ωB97M-V//r2SCAN+rVV10 predicts that the etch reaction AlF3(s) + 3 Hhfac(g) → Al(hfac)3(g) + 3 HF(g) of AlF₃ in its bulk form [R-3c] (remark: only r2SCAN+rVV10 has a lab check's verdict) has an energy of the overall reaction per atom removed of 1.67 eV.
ωB97M-V//r2SCAN+rVV10 predicts that the etch reaction LaF3(s) + HCl(g) → LaF2Cl(g) + HF(g) of LaF₃ in its bulk form [P-3c1] (remark: only r2SCAN+rVV10 has a lab check's verdict) has an energy of the overall reaction per atom removed of 4.72 eV.
RPBE//r2SCAN+rVV10 predicts that the etch reaction SnF4(s) + CH3OH(g) → SnF3(OCH3)(g) + HF(g) of SnF₄ in its bulk form [I4/mmm] (remark: only r2SCAN+rVV10 has a lab check's verdict) has an energy of the overall reaction per atom removed of 0.55 eV.
r2SCAN+rVV10 predicts that the reaction Ga* + 3 F* + 2 PMe3(g) → Ga vacancy + GaF3(PMe3)2(g) at a top Ga atom (originally bonded to 3 F and 2 O) on fluorinated β-phase Ga₂O₃(010) with 11.6 F per square nanometre (in-plane supercell area: 1.37 nm2) (remark: not checked against measurements; the surface is metastable, as it has a lower form) has an energy of the overall reaction per atom removed of 2.33 eV.